dangling bond on twofold Si-coordinated N with H added near the Si3N4/Si(001) interface, 0.1 Å into the amorphous Si3N4 from interface 2 by HSE06 (remark: one site in one model; a lower structure may be missing; not checked against measurements) → energy gained by binding H, relative to interstitial H 4.3 Å into a-Si3N4, for E_F at the Si valence-band edge 1.98 eV, E_B for H relative to H_i 4.3 Å into a-Si3N4 (E_F at Si midgap, E_B > 0 bound) 2.04 eV, E_b (>0 bound) vs. interstitial H at 4.3 Å in a-Si3N4, E_F = E_CBM(Si) 1.87 eV